Simulation summary

In6Al(100) surface [C2/m, #12], 5.8 Å thick film by r2SCAN -> surface energy σ 0.35 J/m2
PdCrSb2(10-10) surface [P-3m1, #164], 14.1 Å thick film by SevenNet-0 (machine-learned potential) -> surface energy σ 0.58 J/m2
TaSiC2 [R3m], (11-20) surface, 4.8 Å film by PBEsol -> surface energy σ 2.13 J/m2
IrCo2 [P-3m1], (11-20) surface, 5.3 Å film by PBE -> surface energy σ 2.45 J/m2
magnesium orthosilicate(010) surface [Pbam, #55], 4.4 Å thick film by MACE-MPA-0 (machine-learned potential) -> surface energy σ 1.60 J/m2
ordered W0.5Mo0.5O2(100) surface [Cmmm, #65], 3.5 Å thick film by PW91 (remark: doubtful: it includes the strain energy of another functional's geometry) -> surface energy σ 1.78 J/m2
9R-ZnS [R3m], (11-20) surface, 5.6 Å film by SevenNet-l3i5 (machine-learned potential) -> surface energy σ 0.43 J/m2
cesium lithium chromate(110) surface [F-43m, #216], 14.5 Å thick film by PBEsol (remark: doubtful: it includes the strain energy of another functional's geometry) -> surface energy σ 0.30 J/m2
Mn2Al5(100) surface [P4/mbm, #127], 13.2 Å thick film by PBE -> surface energy σ 1.65 J/m2
zirconium nitride(10-10) surface [P6_3/mmc, #194], 5.5 Å thick film by optB86b-vdW (remark: doubtful: it includes the strain energy of another functional's geometry) -> surface energy σ 2.40 J/m2
wurtzite indium phosphide(10-10) surface [P6_3mc, #186], 10.7 Å thick film by RPBE+D3 (remark: doubtful: it includes the strain energy of another functional's geometry) -> surface energy σ 0.65 J/m2 [expt.: InP (F-43m): surface energy 0.86 J/m² (single crystal, (110) face, indentation bend fracture)]
NiAs-type ZrTe [P63/mmc], (10-10) surface, 12.8 Å film by PET-OMAD-S (machine-learned potential) -> surface energy σ 0.75 J/m2
Hg2SSe [P63mc], (10-10) surface, 11.3 Å film by PBE -> surface energy σ 0.18 J/m2
CsCNO(100) surface [Pnma, #62], 7.8 Å thick film by PBE (remark: doubtful: it includes the strain energy of another functional's geometry) -> surface energy σ 0.11 J/m2
Pt2Sn3(0001) surface [P6_3/mmc, #194], 13.0 Å thick film by r2SCAN -> surface energy σ 0.83 J/m2
Sr2AgAuBi2 [P-6m2], (11-20) surface, 7.4 Å film by PBE -> surface energy σ 0.58 J/m2
LaNiBN(001) surface [P4/nmm, #129], 14.9 Å thick film by PBEsol -> surface energy σ 1.00 J/m2